Relaxed structures from a DFT study of W on Hf's site at the I2 stacking fault on (0001) in Hf (P63/mmc)

They can include metastable forms and reference structures, such as a clean host or a free molecule. Learned potentials proposed many of the starting structures, and made any amorphous part.

A guest at one site (Hf119W), relaxed in r2SCAN:
120
Lattice="9.5955 -5.54 0 0 11.08 0 -1.5993 -0.9233 25.3368" pbc="T T T"
Hf 6.389 -3.688 2.497
Hf 1.596 -0.916 2.487
Hf 4.803 -0.933 2.485
Hf 8.012 -0.92 2.474
Hf 0.005 1.84 2.487
Hf 3.22 1.859 2.484
Hf 6.383 1.86 2.502
Hf 1.594 4.626 2.485
Hf 4.802 4.598 2.502
Hf 8.01 4.624 2.48
Hf 0 7.377 2.497
Hf 3.209 7.398 2.474
Hf 4.787 -2.755 5.028
Hf 8.005 -2.769 4.999
Hf -0.012 -0.007 5.013
Hf 3.205 0.047 5.017
Hf 6.433 -0.019 4.983
Hf 1.643 2.752 5.017
Hf 7.989 2.776 5.005
Hf 0.008 5.523 5.028
Hf 6.399 5.531 5.005
Hf 3.2 5.581 4.983
Hf 1.604 8.318 4.999
Hf 4.726 2.729 5.082
Hf 6.4 -3.685 7.528
Hf 1.615 -0.894 7.526
Hf 7.991 -0.94 7.537
Hf 4.776 -0.82 7.525
W 2.977 1.719 7.511
Hf 0.033 1.845 7.526
Hf 6.398 1.805 7.517
Hf 1.678 4.546 7.525
Hf 4.762 4.638 7.517
Hf 7.977 4.606 7.536
Hf 0.008 7.385 7.528
Hf 3.181 7.39 7.537
Hf 3.202 0.025 10.031
Hf 4.748 2.741 9.963
Hf 1.622 2.761 10.031
Hf 8.007 -2.79 10.076
Hf 4.798 -2.742 10.052
Hf -0.016 -0.009 10.065
Hf 6.429 -0.012 10.086
Hf 7.98 2.752 10.061
Hf 0.025 5.526 10.052
Hf 6.373 5.535 10.061
Hf 3.204 5.574 10.086
Hf 1.587 8.329 10.076
Hf 7.993 -4.622 12.641
Hf 3.205 -1.834 12.626
Hf 6.402 -1.847 12.643
Hf 1.597 0.922 12.612
Hf 4.799 0.933 12.603
Hf 8.011 0.924 12.639
Hf 0.014 3.693 12.626
Hf 3.207 3.69 12.603
Hf 6.381 3.684 12.595
Hf 1.601 6.468 12.643
Hf 4.806 6.476 12.639
Hf -0.006 9.233 12.641
Hf 6.399 -3.691 15.186
Hf 1.598 -0.922 15.175
Hf 4.8 -0.916 15.174
Hf 8.003 -0.925 15.18
Hf 0.001 1.845 15.175
Hf 3.199 1.847 15.163
Hf 6.396 1.849 15.17
Hf 1.607 4.614 15.174
Hf 4.799 4.614 15.17
Hf 7.985 4.61 15.173
Hf 0.003 7.387 15.186
Hf 3.201 7.394 15.18
Hf 8 -4.617 17.716
Hf 3.202 -1.845 17.713
Hf 6.401 -1.843 17.716
Hf 1.605 0.927 17.711
Hf 4.799 0.927 17.711
Hf 7.997 0.924 17.716
Hf 0.003 3.696 17.713
Hf 3.203 3.692 17.711
Hf 6.4 3.695 17.71
Hf 1.604 6.465 17.716
Hf 4.799 6.464 17.716
Hf 0.001 9.237 17.716
Hf 6.398 -3.691 20.238
Hf 1.6 -0.92 20.235
Hf 4.801 -0.922 20.236
Hf 7.996 -0.924 20.24
Hf 0.003 1.846 20.235
Hf 3.198 1.846 20.238
Hf 6.398 1.849 20.236
Hf 1.602 4.619 20.236
Hf 4.8 4.616 20.236
Hf 7.995 4.616 20.238
Hf 0.002 7.386 20.238
Hf 3.198 7.387 20.24
Hf 7.999 -4.611 22.767
Hf 3.202 -1.841 22.766
Hf 6.396 -1.847 22.772
Hf 1.6 0.924 22.776
Hf 4.804 0.924 22.768
Hf 7.998 0.93 22.769
Hf 0.007 3.694 22.766
Hf 3.202 3.698 22.768
Hf 6.397 3.693 22.771
Hf 1.599 6.463 22.772
Hf 4.804 6.462 22.769
Hf 0.006 9.233 22.767
Hf 3.206 -3.689 25.288
Hf 6.397 -3.7 25.295
Hf -1.593 -0.92 25.285
Hf 1.6 -0.93 25.294
Hf 4.795 -0.916 25.293
Hf 6.397 1.841 25.298
Hf -0.006 1.851 25.294
Hf 3.207 1.851 25.29
Hf -1.592 4.621 25.288
Hf 1.604 4.611 25.293
Hf 4.793 4.619 25.298
Hf -0.006 7.39 25.295

A guest at one site (Hf119W), relaxed in r2SCAN:
120
Lattice="9.5955 -5.54 0 0 11.08 0 -1.5993 -0.9233 25.3368" pbc="T T T"
Hf 6.398 -3.69 2.475
Hf 1.584 -0.865 2.476
Hf 4.789 -0.867 2.474
Hf 8.007 -0.928 2.475
Hf 0.043 1.805 2.476
Hf 6.362 1.837 2.474
W 3.381 1.952 2.468
Hf 1.644 4.581 2.474
Hf 4.772 4.591 2.474
Hf 7.986 4.61 2.475
Hf 0.003 7.385 2.475
Hf 3.2 7.398 2.475
Hf 3.178 0.061 4.948
Hf 1.642 2.722 4.948
Hf 4.79 -2.756 4.98
Hf 8.007 -2.774 4.976
Hf -0.035 -0.02 5.005
Hf 6.413 -0.015 4.991
Hf 4.761 2.749 4.954
Hf 7.981 2.761 4.981
Hf 0.009 5.526 4.98
Hf 6.381 5.531 4.981
Hf 3.194 5.561 4.991
Hf 1.601 8.321 4.976
Hf 6.4 -3.693 7.51
Hf 1.606 -0.925 7.516
Hf 4.789 -0.916 7.511
Hf 7.993 -0.924 7.521
Hf 3.183 1.838 7.509
Hf 6.401 1.844 7.523
Hf 0.002 1.854 7.516
Hf 1.601 4.605 7.511
Hf 4.797 4.621 7.523
Hf 7.987 4.611 7.527
Hf 0.002 7.389 7.51
Hf 3.196 7.384 7.521
Hf 4.797 -2.77 10.061
Hf 7.995 -2.773 10.065
Hf -0.001 0 10.064
Hf 3.196 -0.007 10.068
Hf 6.393 -0.002 10.068
Hf 1.592 2.771 10.068
Hf 4.801 2.772 10.061
Hf 7.994 2.767 10.066
Hf 0 5.539 10.061
Hf 3.195 5.538 10.068
Hf 6.393 5.539 10.066
Hf 1.596 8.31 10.065
Hf 7.997 -4.616 12.635
Hf 3.198 -1.846 12.635
Hf 6.395 -1.848 12.633
Hf 1.598 0.923 12.634
Hf 4.798 0.924 12.634
Hf 7.996 0.923 12.636
Hf 0 3.693 12.635
Hf 3.199 3.693 12.634
Hf 6.394 3.692 12.634
Hf 1.597 6.463 12.633
Hf 4.797 6.463 12.636
Hf 0.001 9.234 12.635
Hf 6.395 -3.693 15.184
Hf 1.598 -0.923 15.182
Hf 4.798 -0.925 15.183
Hf 7.993 -0.925 15.182
Hf 0 1.845 15.182
Hf 3.195 1.845 15.179
Hf 6.396 1.847 15.184
Hf 1.597 4.617 15.183
Hf 4.797 4.615 15.184
Hf 7.994 4.615 15.182
Hf -0.001 7.385 15.184
Hf 3.195 7.384 15.182
Hf 7.996 -4.618 17.721
Hf 3.199 -1.849 17.722
Hf 6.399 -1.846 17.724
Hf 1.6 0.924 17.729
Hf 4.796 0.924 17.72
Hf 7.997 0.921 17.723
Hf -0.002 3.695 17.722
Hf 3.198 3.691 17.72
Hf 6.399 3.695 17.724
Hf 1.601 6.464 17.724
Hf 4.796 6.465 17.723
Hf -0.002 9.234 17.721
Hf 6.395 -3.699 20.245
Hf 1.598 -0.931 20.241
Hf 4.792 -0.924 20.241
Hf 8 -0.923 20.249
Hf -0.007 1.85 20.241
Hf 3.202 1.849 20.245
Hf 6.396 1.84 20.244
Hf 1.596 4.612 20.241
Hf 4.792 4.619 20.244
Hf 7.999 4.618 20.245
Hf -0.006 7.388 20.245
Hf 3.201 7.39 20.249
Hf 7.998 -4.61 22.779
Hf 3.191 -1.839 22.784
Hf 6.396 -1.847 22.769
Hf 1.587 0.916 22.778
Hf 4.801 0.922 22.771
Hf 8 0.926 22.787
Hf 0.002 3.683 22.784
Hf 3.199 3.697 22.771
Hf 6.391 3.69 22.763
Hf 1.598 6.462 22.769
Hf 4.801 6.465 22.787
Hf 0.007 9.232 22.779
Hf 3.191 -3.679 25.299
Hf 6.411 -3.695 25.303
Hf 1.579 -0.858 25.33
Hf 4.817 -0.937 25.286
Hf 0.047 1.797 25.33
Hf 3.163 1.826 25.319
Hf 6.383 1.839 25.296
Hf -1.59 4.603 25.299
Hf 1.596 4.64 25.286
Hf 4.785 4.609 25.296
Hf 7.962 4.597 25.273
Hf 0.005 7.399 25.303

A guest at one site (Hf119W), relaxed in r2SCAN:
120
Lattice="9.5955 -5.54 0 0 11.08 0 -1.5993 -0.9233 25.3368" pbc="T T T"
Hf 1.555 -0.873 2.431
Hf 0.022 1.783 2.431
Hf 8.032 4.637 2.439
Hf 6.38 -3.68 2.472
Hf 4.785 -0.921 2.456
Hf 8.004 -0.938 2.459
Hf 3.233 1.867 2.486
Hf 6.411 1.855 2.463
Hf 1.595 4.604 2.456
Hf 4.812 4.624 2.463
Hf 0.003 7.365 2.472
Hf 3.19 7.4 2.459
Hf 4.799 -2.77 4.988
Hf 8.004 -2.776 4.974
Hf 0.012 0.007 4.977
Hf 3.197 -0.006 4.98
Hf 6.394 -0.002 4.972
Hf 1.593 2.771 4.98
Hf 4.804 2.774 4.995
Hf 7.996 2.767 4.987
Hf 0 5.541 4.988
Hf 3.195 5.538 4.972
Hf 6.395 5.541 4.987
Hf 1.598 8.32 4.974
Hf 6.404 -3.693 7.523
Hf 1.607 -0.927 7.524
Hf 4.799 -0.917 7.52
Hf 7.994 -0.927 7.518
Hf 3.195 1.845 7.522
Hf 6.404 1.845 7.521
Hf 0.001 1.855 7.524
Hf 1.605 4.615 7.52
Hf 4.8 4.623 7.521
Hf 7.991 4.614 7.521
Hf 0.004 7.392 7.523
Hf 3.194 7.387 7.518
Hf 4.798 -2.769 10.067
Hf 7.997 -2.769 10.07
Hf -0.001 0 10.059
Hf 3.2 0 10.071
Hf 6.398 -0.001 10.068
Hf 1.6 2.771 10.071
Hf 4.797 2.77 10.068
Hf 7.997 2.772 10.071
Hf 0.001 5.54 10.067
Hf 3.198 5.541 10.068
Hf 6.399 5.539 10.071
Hf 1.601 8.31 10.07
Hf 7.999 -4.617 12.639
Hf 3.201 -1.846 12.641
Hf 6.399 -1.845 12.639
Hf 1.602 0.925 12.638
Hf 4.8 0.925 12.64
Hf 7.999 0.923 12.639
Hf 0.002 3.696 12.641
Hf 3.201 3.694 12.64
Hf 6.399 3.695 12.637
Hf 1.602 6.464 12.639
Hf 4.799 6.466 12.639
Hf 0.001 9.236 12.639
Hf 6.398 -3.691 15.186
Hf 1.6 -0.921 15.185
Hf 4.8 -0.924 15.188
Hf 7.995 -0.924 15.189
Hf 0.002 1.846 15.185
Hf 3.197 1.846 15.188
Hf 6.399 1.849 15.185
Hf 1.599 4.619 15.188
Hf 4.801 4.617 15.185
Hf 7.996 4.616 15.192
Hf 0.002 7.386 15.186
Hf 3.198 7.385 15.189
Hf 7.998 -4.609 17.723
Hf 3.201 -1.841 17.727
Hf 6.395 -1.849 17.731
Hf 1.597 0.922 17.726
Hf 4.804 0.921 17.725
Hf 8.001 0.928 17.723
Hf 0.006 3.693 17.727
Hf 3.2 3.7 17.725
Hf 6.394 3.691 17.727
Hf 1.596 6.463 17.731
Hf 4.804 6.465 17.723
Hf 0.007 9.231 17.723
Hf 1.598 -0.929 20.249
Hf 7.997 -0.922 20.242
Hf -0.005 1.848 20.249
Hf 6.398 1.843 20.242
Hf 3.206 1.851 20.235
Hf 4.795 4.619 20.242
Hf 3.2 7.387 20.242
Hf 6.405 -3.7 20.256
Hf 4.795 -0.924 20.258
Hf 1.597 4.615 20.258
Hf 8.009 4.624 20.251
Hf -0.002 7.397 20.256
Hf 8.018 -4.681 22.808
Hf 6.404 -1.862 22.78
Hf 3.186 -1.844 22.783
Hf 1.636 0.944 22.752
Hf 4.812 0.932 22.777
Hf 7.999 0.901 22.767
Hf -0.004 3.681 22.783
Hf 3.213 3.701 22.777
Hf 6.435 3.715 22.8
Hf 1.59 6.477 22.78
Hf 4.78 6.477 22.767
Hf -0.045 9.285 22.808
Hf 6.408 -3.752 25.284
Hf 1.556 -0.881 25.283
Hf 4.797 -0.927 25.284
Hf 7.997 -0.933 25.284
Hf 0.015 1.788 25.283
Hf 3.208 1.852 25.285
Hf 6.42 1.872 25.284
W 7.805 4.506 25.285
Hf 1.596 4.617 25.284
Hf 4.832 4.624 25.284
Hf -0.046 7.426 25.284
Hf 3.19 7.392 25.284

A guest at one site (Hf119W), relaxed in r2SCAN:
120
Lattice="9.5955 -5.54 0 0 11.08 0 -1.5993 -0.9233 25.3368" pbc="T T T"
Hf 1.556 -0.911 2.438
Hf -0.011 1.803 2.438
Hf 8.065 4.656 2.405
Hf 6.364 -3.677 2.485
Hf 4.791 -0.917 2.47
Hf 8.006 -0.942 2.454
Hf 3.208 1.852 2.458
Hf 6.406 1.856 2.457
Hf 1.601 4.608 2.47
Hf 4.81 4.62 2.457
Hf -0.002 7.35 2.485
Hf 3.187 7.405 2.454
Hf 4.789 -2.77 4.995
Hf 7.995 -2.765 4.986
Hf -0.014 -0.008 4.974
Hf 3.194 0.003 4.98
Hf 6.404 -0.001 4.973
Hf 1.6 2.765 4.98
Hf 4.789 2.765 4.982
Hf 7.994 2.785 4.971
Hf -0.004 5.533 4.995
Hf 3.202 5.547 4.973
Hf 6.409 5.53 4.971
Hf 1.603 8.307 4.986
Hf 6.402 -3.698 7.522
Hf 1.607 -0.926 7.521
Hf 4.798 -0.916 7.52
Hf 7.993 -0.926 7.523
Hf 3.195 1.845 7.523
Hf 6.403 1.847 7.516
Hf 0.002 1.855 7.521
Hf 1.606 4.614 7.52
Hf 4.801 4.622 7.516
Hf 7.991 4.614 7.522
Hf -0.001 7.393 7.522
Hf 3.195 7.385 7.523
Hf 4.799 -2.77 10.067
Hf 7.996 -2.771 10.071
Hf 0 0 10.058
Hf 3.197 -0.001 10.071
Hf 6.396 0.001 10.069
Hf 1.597 2.769 10.071
Hf 4.798 2.77 10.065
Hf 7.994 2.769 10.069
Hf 0.001 5.54 10.067
Hf 3.199 5.538 10.069
Hf 6.395 5.539 10.069
Hf 1.598 8.31 10.071
Hf 7.998 -4.618 12.637
Hf 3.201 -1.847 12.64
Hf 6.398 -1.845 12.641
Hf 1.6 0.924 12.64
Hf 4.799 0.925 12.639
Hf 7.997 0.923 12.638
Hf 0.001 3.695 12.64
Hf 3.2 3.693 12.639
Hf 6.398 3.694 12.64
Hf 1.601 6.463 12.641
Hf 4.798 6.464 12.638
Hf 0 9.236 12.637
Hf 6.397 -3.697 15.185
Hf 1.598 -0.926 15.186
Hf 4.794 -0.921 15.188
Hf 7.999 -0.922 15.188
Hf -0.003 1.847 15.186
Hf 3.2 1.847 15.189
Hf 6.396 1.844 15.186
Hf 1.6 4.612 15.188
Hf 4.795 4.617 15.186
Hf 7.997 4.617 15.193
Hf -0.003 7.388 15.185
Hf 3.201 7.388 15.188
Hf 7.998 -4.611 17.727
Hf 3.2 -1.841 17.729
Hf 6.394 -1.848 17.723
Hf 1.598 0.922 17.723
Hf 4.803 0.923 17.732
Hf 7.995 0.929 17.726
Hf 0.006 3.692 17.729
Hf 3.201 3.698 17.732
Hf 6.393 3.691 17.724
Hf 1.596 6.461 17.723
Hf 4.802 6.459 17.726
Hf 0.006 9.232 17.727
Hf 6.396 -3.688 20.243
Hf 1.595 -0.92 20.249
Hf 7.992 -0.931 20.236
Hf 0.001 1.841 20.249
Hf 3.191 1.842 20.248
Hf 0.004 7.383 20.243
Hf 3.19 7.387 20.236
Hf 4.805 -0.924 20.257
Hf 6.395 1.862 20.259
Hf 1.602 4.623 20.257
Hf 4.81 4.607 20.259
Hf 7.981 4.608 20.253
Hf 7.985 -4.662 22.8
Hf 6.407 -1.866 22.786
Hf 3.191 -1.841 22.77
Hf 1.608 0.928 22.781
Hf 4.807 0.932 22.783
Hf 7.995 0.885 22.753
Hf 0.001 3.684 22.77
Hf 3.211 3.697 22.783
Hf 6.467 3.734 22.835
Hf 1.587 6.481 22.786
Hf 4.764 6.481 22.753
Hf -0.045 9.246 22.8
Hf 6.405 -3.768 25.284
Hf 3.193 -3.681 25.284
Hf 1.582 -0.92 25.285
Hf 4.806 -0.933 25.284
W -1.368 -0.79 25.284
Hf -0.006 1.829 25.285
Hf 3.215 1.856 25.284
Hf 6.452 1.858 25.284
Hf -1.591 4.606 25.284
Hf 1.595 4.628 25.284
Hf 4.835 4.658 25.284
Hf -0.061 7.43 25.284

A guest at one site (Hf119W), relaxed in r2SCAN:
120
Lattice="9.5955 -5.54 0 0 11.08 0 -1.5993 -0.9233 25.3368" pbc="T T T"
Hf 4.727 2.73 0.019
Hf 6.391 -3.684 2.476
Hf 1.605 -0.903 2.474
Hf 8.003 -0.936 2.475
Hf 4.792 -0.85 2.475
W 2.975 1.718 2.467
Hf 0.02 1.842 2.474
Hf 6.362 1.806 2.475
Hf 1.66 4.575 2.475
Hf 4.744 4.607 2.475
Hf 7.98 4.607 2.475
Hf 0.005 7.377 2.476
Hf 3.191 7.399 2.475
Hf 4.732 2.732 4.925
Hf 4.79 -2.75 4.974
Hf 8.004 -2.777 4.989
Hf -0.01 -0.006 4.978
Hf 3.209 0.044 4.954
Hf 6.429 -0.016 5.003
Hf 1.642 2.757 4.954
Hf 7.984 2.766 4.977
Hf 0.013 5.524 4.974
Hf 6.387 5.532 4.977
Hf 3.201 5.576 5.003
Hf 1.597 8.321 4.989
Hf 6.389 -3.692 7.511
Hf 1.597 -0.919 7.518
Hf 4.798 -0.93 7.523
Hf 8.005 -0.924 7.527
Hf 0.003 1.843 7.518
Hf 3.214 1.856 7.508
Hf 6.384 1.857 7.508
Hf 1.594 4.621 7.523
Hf 4.8 4.6 7.508
Hf 8.005 4.622 7.516
Hf -0.003 7.379 7.511
Hf 3.203 7.395 7.527
Hf 4.797 -2.77 10.068
Hf 7.995 -2.773 10.064
Hf 0 0 10.069
Hf 3.197 -0.006 10.064
Hf 6.396 0.003 10.065
Hf 1.593 2.772 10.064
Hf 4.8 2.772 10.068
Hf 7.994 2.767 10.061
Hf 0 5.54 10.068
Hf 3.2 5.538 10.065
Hf 6.394 5.54 10.061
Hf 1.596 8.311 10.064
Hf 7.995 -4.616 12.635
Hf 3.198 -1.845 12.636
Hf 6.397 -1.845 12.634
Hf 1.601 0.924 12.633
Hf 4.798 0.923 12.635
Hf 7.996 0.926 12.635
Hf 0.001 3.692 12.636
Hf 3.198 3.694 12.635
Hf 6.397 3.694 12.633
Hf 1.601 6.463 12.634
Hf 4.799 6.462 12.635
Hf -0.001 9.233 12.635
Hf 6.396 -3.692 15.183
Hf 1.597 -0.922 15.182
Hf 4.798 -0.925 15.183
Hf 7.993 -0.924 15.184
Hf 0 1.845 15.182
Hf 3.195 1.845 15.182
Hf 6.396 1.848 15.183
Hf 1.598 4.618 15.183
Hf 4.798 4.615 15.183
Hf 7.993 4.615 15.183
Hf 0 7.385 15.183
Hf 3.196 7.385 15.184
Hf 7.997 -4.614 17.721
Hf 3.199 -1.844 17.721
Hf 6.395 -1.848 17.725
Hf 1.599 0.923 17.73
Hf 4.8 0.924 17.722
Hf 7.996 0.927 17.723
Hf 0.002 3.693 17.721
Hf 3.2 3.696 17.722
Hf 6.396 3.693 17.727
Hf 1.597 6.463 17.725
Hf 4.8 6.462 17.723
Hf 0.002 9.233 17.721
Hf 6.395 -3.7 20.247
Hf 1.597 -0.93 20.246
Hf 4.793 -0.919 20.244
Hf 8 -0.921 20.242
Hf -0.007 1.849 20.246
Hf 3.203 1.849 20.243
Hf 6.394 1.841 20.25
Hf 1.601 4.611 20.244
Hf 4.792 4.617 20.25
Hf 7.998 4.618 20.241
Hf -0.007 7.389 20.247
Hf 3.202 7.389 20.242
Hf 8 -4.62 22.778
Hf 3.199 -1.852 22.773
Hf 6.405 -1.847 22.764
Hf 1.614 0.932 22.78
Hf 4.785 0.933 22.788
Hf 7.993 0.917 22.786
Hf -0.005 3.697 22.773
Hf 3.201 3.678 22.788
Hf 6.405 3.698 22.775
Hf 1.603 6.471 22.764
Hf 4.79 6.464 22.786
Hf -0.001 9.238 22.778
Hf 3.189 -3.675 25.306
Hf 6.404 -3.699 25.289
Hf 1.609 -0.879 25.321
Hf 4.831 -0.94 25.274
Hf 0.044 1.833 25.321
Hf 6.384 1.844 25.302
Hf -1.588 4.599 25.306
Hf 4.789 4.607 25.302
Hf 7.986 4.611 25.3
Hf 1.601 4.654 25.274
Hf -0.002 7.396 25.289

A guest at one site (Hf119W), relaxed in r2SCAN:
120
Lattice="9.5955 -5.54 0 0 11.08 0 -1.5993 -0.9233 25.3368" pbc="T T T"
Hf 6.405 -3.689 2.497
Hf 1.609 -0.923 2.489
Hf 4.795 -0.913 2.494
Hf 7.998 -0.922 2.478
Hf 3.189 1.842 2.476
Hf 6.408 1.845 2.479
Hf 0.005 1.855 2.489
Hf 1.606 4.609 2.494
Hf 4.801 4.627 2.479
Hf 7.991 4.614 2.471
Hf 0.007 7.393 2.497
Hf 3.2 7.389 2.478
Hf 4.79 -2.756 5.009
Hf 8.012 -2.763 5.013
Hf -0.031 -0.018 4.982
Hf 6.421 -0.012 4.997
Hf 3.187 0.07 5.034
Hf 1.653 2.726 5.034
Hf 4.764 2.751 5.011
Hf 7.988 2.771 5.009
Hf 0.008 5.527 5.009
Hf 6.394 5.533 5.009
Hf 3.2 5.567 4.997
Hf 1.612 8.321 5.013
Hf 6.401 -3.687 7.527
Hf 1.593 -0.863 7.523
Hf 4.789 -0.858 7.523
Hf 8.007 -0.923 7.536
Hf 0.049 1.812 7.523
Hf 6.35 1.843 7.519
W 3.376 1.95 7.496
Hf 1.65 4.577 7.523
Hf 4.771 4.578 7.519
Hf 8.001 4.62 7.534
Hf 0.007 7.388 7.527
Hf 3.204 7.397 7.536
Hf 3.18 0.035 10.023
Hf 1.62 2.737 10.023
Hf 4.769 2.754 10.007
Hf 8.009 -2.785 10.06
Hf 4.8 -2.741 10.06
Hf -0.029 -0.016 10.087
Hf 6.418 -0.017 10.075
Hf 7.975 2.752 10.065
Hf 0.026 5.528 10.06
Hf 6.37 5.532 10.065
Hf 3.194 5.567 10.075
Hf 1.592 8.329 10.06
Hf 7.987 -4.618 12.64
Hf 6.401 -1.852 12.64
Hf 3.192 -1.831 12.609
Hf 1.6 0.924 12.62
Hf 4.795 0.921 12.603
Hf 8 0.917 12.637
Hf 0.01 3.681 12.609
Hf 3.195 3.692 12.603
Hf 6.388 3.688 12.628
Hf 1.596 6.47 12.64
Hf 4.794 6.471 12.637
Hf -0.007 9.226 12.64
Hf 6.393 -3.697 15.184
Hf 1.598 -0.925 15.175
Hf 4.792 -0.921 15.171
Hf 8.004 -0.928 15.176
Hf -0.002 1.848 15.175
Hf 3.2 1.848 15.164
Hf 6.394 1.84 15.17
Hf 1.598 4.611 15.171
Hf 4.79 4.619 15.17
Hf 7.991 4.614 15.179
Hf -0.006 7.386 15.184
Hf 3.198 7.396 15.176
Hf 7.997 -4.615 17.716
Hf 3.199 -1.845 17.712
Hf 6.396 -1.845 17.712
Hf 1.6 0.924 17.709
Hf 4.797 0.924 17.71
Hf 7.995 0.924 17.716
Hf 0.001 3.694 17.712
Hf 3.198 3.693 17.71
Hf 6.395 3.693 17.71
Hf 1.6 6.462 17.712
Hf 4.797 6.463 17.716
Hf 0.001 9.234 17.716
Hf 6.395 -3.691 20.237
Hf 1.599 -0.92 20.235
Hf 4.8 -0.924 20.235
Hf 7.993 -0.925 20.236
Hf 0.002 1.845 20.235
Hf 3.196 1.846 20.231
Hf 6.396 1.849 20.236
Hf 1.599 4.619 20.235
Hf 4.798 4.616 20.236
Hf 7.993 4.615 20.235
Hf 0.001 7.385 20.237
Hf 3.195 7.386 20.236
Hf 7.997 -4.617 22.766
Hf 3.201 -1.848 22.765
Hf 6.401 -1.844 22.771
Hf 1.602 0.926 22.773
Hf 4.798 0.926 22.764
Hf 7.998 0.922 22.767
Hf 0 3.697 22.765
Hf 3.2 3.693 22.764
Hf 6.401 3.696 22.77
Hf 1.603 6.466 22.771
Hf 4.797 6.466 22.767
Hf 0 9.235 22.766
Hf 3.205 -3.688 25.296
Hf 6.398 -3.698 25.29
Hf -1.592 -0.919 25.291
Hf 1.601 -0.931 25.286
Hf 4.793 -0.921 25.287
Hf 6.4 1.841 25.289
Hf -0.006 1.853 25.286
Hf 3.207 1.852 25.291
Hf -1.592 4.621 25.296
Hf 1.598 4.612 25.287
Hf 4.794 4.623 25.289
Hf -0.004 7.391 25.29

A guest at one site (Hf119W), relaxed in r2SCAN:
120
Lattice="9.5955 -5.54 0 0 11.08 0 -1.5993 -0.9233 25.3368" pbc="T T T"
Hf 6.407 -3.694 2.481
Hf 1.608 -0.924 2.482
Hf 4.8 -0.914 2.485
Hf 7.994 -0.926 2.485
Hf 3.196 1.845 2.481
Hf 6.408 1.846 2.485
Hf 0.004 1.855 2.482
Hf 1.609 4.614 2.485
Hf 4.802 4.626 2.485
Hf 7.994 4.616 2.482
Hf 0.004 7.396 2.481
Hf 3.195 7.386 2.485
Hf 4.8 -2.77 4.993
Hf 8.003 -2.771 5.012
Hf 0.002 0.001 5.012
Hf 3.195 -0.002 5.012
Hf 6.399 0.001 5.013
Hf 1.596 2.768 5.012
Hf 4.798 2.77 4.992
Hf 7.998 2.777 5.011
Hf 0.001 5.543 4.993
Hf 3.2 5.541 5.013
Hf 6.404 5.538 5.011
Hf 1.601 8.317 5.012
Hf 6.375 -3.677 7.531
Hf 4.788 -0.932 7.543
Hf 8.015 -0.927 7.543
Hf 3.227 1.864 7.531
Hf 6.397 1.866 7.542
Hf 1.586 4.613 7.543
Hf 4.814 4.608 7.542
Hf 0.003 7.359 7.531
Hf 3.205 7.405 7.543
Hf 1.544 -0.887 7.578
Hf 0.003 1.781 7.578
Hf 8.058 4.653 7.577
Hf 4.806 -2.773 10.087
Hf 8.015 -2.796 10.064
W 0 0 10.075
Hf 3.165 -0.001 10.064
Hf 6.398 0.002 10.068
Hf 1.581 2.742 10.064
Hf 4.792 2.767 10.087
Hf 8.013 2.801 10.063
Hf 0.001 5.549 10.087
Hf 3.2 5.54 10.068
Hf 6.432 5.539 10.063
Hf 1.586 8.34 10.064
Hf 8.026 -4.63 12.572
Hf 3.219 -1.855 12.644
Hf 6.421 -1.852 12.628
Hf 1.576 0.91 12.573
Hf 4.783 0.912 12.628
Hf 7.997 0.947 12.628
Hf 0.003 3.715 12.644
Hf 3.181 3.686 12.628
Hf 6.382 3.685 12.642
Hf 1.606 6.487 12.628
Hf 4.819 6.453 12.628
Hf 0.003 9.266 12.572
Hf 6.413 -3.7 15.16
Hf 1.596 -0.919 15.153
Hf 4.804 -0.927 15.179
Hf 8 -0.916 15.179
Hf 0.001 1.842 15.153
Hf 3.185 1.839 15.161
Hf 6.392 1.846 15.179
Hf 1.599 4.624 15.179
Hf 4.794 4.612 15.179
Hf 8.002 4.62 15.152
Hf 0.002 7.404 15.16
Hf 3.207 7.386 15.179
Hf 8.002 -4.615 17.703
Hf 3.199 -1.842 17.712
Hf 6.4 -1.846 17.71
Hf 1.6 0.924 17.704
Hf 4.8 0.926 17.71
Hf 8.001 0.927 17.709
Hf 0.004 3.691 17.712
Hf 3.202 3.694 17.71
Hf 6.403 3.697 17.712
Hf 1.601 6.466 17.71
Hf 4.803 6.466 17.709
Hf 0.004 9.238 17.703
Hf 6.399 -3.693 20.23
Hf 1.6 -0.922 20.23
Hf 4.799 -0.923 20.234
Hf 7.998 -0.923 20.231
Hf 0.002 1.847 20.23
Hf 3.198 1.847 20.228
Hf 6.398 1.848 20.233
Hf 1.6 4.618 20.234
Hf 4.799 4.617 20.233
Hf 7.998 4.618 20.228
Hf 0.002 7.389 20.23
Hf 3.199 7.388 20.231
Hf 7.999 -4.617 22.763
Hf 3.201 -1.846 22.765
Hf 6.402 -1.844 22.765
Hf 1.604 0.926 22.764
Hf 4.799 0.926 22.765
Hf 8 0.923 22.764
Hf 0.001 3.696 22.765
Hf 3.202 3.693 22.765
Hf 6.403 3.697 22.764
Hf 1.604 6.467 22.765
Hf 4.799 6.467 22.764
Hf 0.001 9.236 22.763
Hf 6.399 -3.692 25.286
Hf -1.597 -0.922 25.296
Hf 1.601 -0.922 25.286
Hf 4.8 -0.922 25.287
Hf 7.998 -0.922 25.291
Hf 0.002 1.848 25.286
Hf 3.2 1.848 25.29
Hf 6.399 1.848 25.286
Hf 1.601 4.618 25.287
Hf 4.8 4.618 25.286
Hf 0.002 7.388 25.286
Hf 3.2 7.388 25.291
